Simulation summary

r2SCAN+rVV10 and r2SCAN run on Sb2AsS2 (space group No. 12) finished: band center of the strongest IR absorption = 109 cm⁻¹, IR intensity of the most intense mode = 986 km/mol, ΣI_IR = 2868 km/mol, highest LO frequency of the IR-active modes = 343 cm⁻¹
r2SCAN+rVV10 and r2SCAN run on Mg2TeS (space group No. 160) finished: band center of the strongest IR absorption = 277 cm⁻¹, IR intensity of the most intense mode = 796 km/mol, ΣI_IR = 1342 km/mol, highest LO frequency of the IR-active modes = 394 cm⁻¹
r2SCAN+rVV10 and r2SCAN run on CdZnTeSe (space group Cc) finished: band center of the strongest IR absorption = 175 cm⁻¹, IR intensity of the most intense mode = 142 km/mol, ΣI_IR = 619 km/mol, highest LO frequency of the IR-active modes = 229 cm⁻¹
DFT (r2SCAN) run on Nb2O5 (niobium pentoxide) (space group No. 19) finished: band center of the strongest IR absorption = 543 cm⁻¹, IR intensity of the most intense mode = 2305 km/mol, ΣI_IR = 13206 km/mol, highest LO frequency of the IR-active modes = 968 cm⁻¹
r2SCAN+rVV10 and r2SCAN run on C10H14CdN4O4 (space group P-1) finished: band center of the strongest IR absorption = 3040 cm⁻¹, IR intensity of the most intense mode = 4218 km/mol, ΣI_IR = 11007 km/mol, highest LO frequency of the IR-active modes = 3269 cm⁻¹
DFT (r2SCAN) run on YLaSb2O8 (space group No. 82) finished: band center of the strongest IR absorption = 682 cm⁻¹, IR intensity of the most intense mode = 2800 km/mol, ΣI_IR = 8896 km/mol, highest LO frequency of the IR-active modes = 780 cm⁻¹
r2SCAN+rVV10 and r2SCAN run on SmNa3Br6 (space group No. 148) finished: band center of the strongest IR absorption = 161 cm⁻¹, IR intensity of the most intense mode = 385 km/mol, ΣI_IR = 1153 km/mol, highest LO frequency of the IR-active modes = 214 cm⁻¹
r2SCAN+rVV10 and r2SCAN run on Mg3Sb2 (space group P-3m1) finished: band center of the strongest IR absorption = 122 cm⁻¹, IR intensity of the most intense mode = 855 km/mol, ΣI_IR = 2419 km/mol, highest LO frequency of the IR-active modes = 269 cm⁻¹
r2SCAN+rVV10 and r2SCAN run on In5Ba2As5 (space group No. 62) finished: band center of the strongest IR absorption = 169 cm⁻¹, IR intensity of the most intense mode = 848 km/mol, ΣI_IR = 3370 km/mol, highest LO frequency of the IR-active modes = 216 cm⁻¹
DFT (r2SCAN) run on Ag5PS4Cl2 (space group Amm2) finished: band center of the strongest IR absorption = 480 cm⁻¹, IR intensity of the most intense mode = 768 km/mol, ΣI_IR = 2439 km/mol, highest LO frequency of the IR-active modes = 525 cm⁻¹
r2SCAN+U and HSE06 run on NiGe(BO3)2 (space group R-3) finished: band center of the strongest IR absorption = 1252 cm⁻¹, IR intensity of the most intense mode = 5158 km/mol, ΣI_IR = 8375 km/mol, highest LO frequency of the IR-active modes = 1425 cm⁻¹
r2SCAN+rVV10 and r2SCAN run on C6H8AgIN2 (space group No. 2) finished: band center of the strongest IR absorption = 3290 cm⁻¹, IR intensity of the most intense mode = 636 km/mol, ΣI_IR = 1966 km/mol, highest LO frequency of the IR-active modes = 3502 cm⁻¹
r2SCAN+rVV10 and r2SCAN run on AlCdCuTe3 (space group No. 8) finished: band center of the strongest IR absorption = 253 cm⁻¹, IR intensity of the most intense mode = 292 km/mol, ΣI_IR = 1018 km/mol, highest LO frequency of the IR-active modes = 341 cm⁻¹
r2SCAN+U and HSE06 run on Cr3WP6O24 (space group No. 1) finished: band center of the strongest IR absorption = 863 cm⁻¹, IR intensity of the most intense mode = 7282 km/mol, ΣI_IR = 64265 km/mol, highest LO frequency of the IR-active modes = 1251 cm⁻¹
DFT (r2SCAN) run on SnBeAsP (space group No. 9) finished: band center of the strongest IR absorption = 559 cm⁻¹, IR intensity of the most intense mode = 288 km/mol, ΣI_IR = 1124 km/mol, highest LO frequency of the IR-active modes = 575 cm⁻¹
DFT (r2SCAN) run on Ga3Li4Si3O12Br (space group No. 218) finished: band center of the strongest IR absorption = 909 cm⁻¹, IR intensity of the most intense mode = 4266 km/mol, ΣI_IR = 12957 km/mol, highest LO frequency of the IR-active modes = 1010 cm⁻¹